First-principles data

Within HSE06 ΔSCF on r2SCAN+rVV10 geometries, a Cl atom (in AlCl2; bonded to Al; Cl-Al 2.07 Å) of reacted AlCl3 (split into AlCl2F (with F from the slab, on F) and Cl (on Si)) on Si(100)-(2×1), with one F on each dimer atom (coverage 0.85 per nm²) (remark: its lab check passed, but had no case like this; other products may be lower) is found to have a core-level Cl 2p3/2 binding energy (from the vacuum level of the adsorbate-free surface, calibrated to one measured line) of 205.16 eV.

Within RPBE ΔSCF on r2SCAN+rVV10 geometries, a Cl atom (in ClMo; bonded to Mo, and to 2 W of the surface) of the adsorbed product of the step MoCl3* → MoCl2* + Cl* (earlier: MoCl5 dissociates at its bond to Cl, then the fragment gives Cl to the face) on bare W(110) (coverage 0.88 per nm²) (remark: its lab check passed, but had no case like this; one Cl had left the Mo atom beforehand, which the equation doesn't show; the product may have lower forms) is found to have a core-level Cl 2p3/2 binding energy (from the Fermi level, calibrated to one measured line) of 198.85 eV.

Within PBEsol ΔSCF on r2SCAN+rVV10 geometries, a Cl atom (in Cl2Si; bonded to Si, and to Ru of the surface) of reacted SiCl4 (split into Cl2Si (on O and Ru) and 2 × Cl (on Ru)) on Ru(0001) slab with an ordered (2×2) overlayer of O adatoms in threefold hcp positions (¼ monolayer) (coverage 0.99 per nm²) (remark: its lab check passed, but had no case like this; other products may be lower) is found to have a core-level Cl 2p3/2 binding energy (from the Fermi level, calibrated to one measured line) of 198.83 eV.

Within RPBE ΔSCF on r2SCAN+rVV10 geometries, a Cl atom (bonded to Si of the surface; one of 2 alike) of reacted WCl5 (split into Cl2W (on Co and Si), 2 × Cl (on Si) and Cl (on Co and Si)) on adsorbate-free (111) surface of CoSi$_{2}$ with Si/Co/Si as its top three atomic layers (coverage 0.91 per nm²) (remark: its lab check passed, but had no case like this; other products may be lower) is found to have a core-level Cl 2p3/2 binding energy (from the Fermi level, calibrated to one measured line) of 198.25 eV.

Within RPBE ΔSCF on r2SCAN+rVV10 geometries, a Cl atom (bonded to Mo, and to Ti of the surface; one of 2 alike) of intact adsorbed MoO2Cl2 on clean TiN(100) (coverage 0.86 per nm²) (remark: its lab check passed, but had no case like this) is found to have a core-level Cl 2p3/2 binding energy (from the Fermi level, calibrated to one measured line) of 198.93 eV.

A Cl atom (in Cl4Mo; bonded to Mo, and to Al of the surface; one of 2 alike) of the adsorbed product of the step MoCl5 → MoCl4* + Cl* on clean Al(111) surface (coverage 0.91 per nm²) was studied in RPBE ΔSCF on r2SCAN+rVV10 geometries (remark: its lab check passed, but had no case like this; the product may have lower forms), where its core-level Cl 2p3/2 binding energy (from the Fermi level, calibrated to one measured line) equals 198.94 eV.

Within r2SCAN ΔSCF on r2SCAN+rVV10 geometries, a Cl atom (bonded to Si, and to Al of the surface) of intact adsorbed SiHCl3 on Al$_{2}$O$_{3}$(0001) (α phase, clean surface) (coverage 0.73 per nm²) (remark: its lab check passed, but had no case like this; at best metastable, as a reacted form is lower; a bond of the surface opens) is found to have a core-level Cl 2p3/2 binding energy (from the vacuum level of the adsorbate-free surface, calibrated to one measured line) of 204.94 eV.

Within PBEsol ΔSCF on r2SCAN+rVV10 geometries, a Cl atom (in Cl4Ta; bonded to Ta, and to 2 Ru of the surface) of reacted TaCl5 (split into Cl4Ta (on Al and Ru) and Cl (on Al and Ru)) on clean RuAl(110) (coverage 1.00 per nm²) (remark: its lab check passed, but had no case like this; other products may be lower) is found to have a core-level Cl 2p3/2 binding energy (from the Fermi level, calibrated to one measured line) of 198.83 eV.